Calculated properties

DFT-HSE06 predicts that Al_Hf-V_O in m-HfO2 (charge 0, spin 1/2, on the O site with 3 Hf at a mean 2.08 Å, about C1 symmetry, nucleus: Hf with 6 O at 2.03 to 2.25 Å, 3.41 Å from the atom with the most spin) (remark: hardly checked against measurements for such a metal; the orbital term is left out, and may be large; the isotropic part lacks core polarization) has an isotropic ¹⁷⁷Hf hyperfine coupling a of 117 MHz and an axial ¹⁷⁷Hf hyperfine coupling b (A∥ = a + 2b) of 9.86 MHz.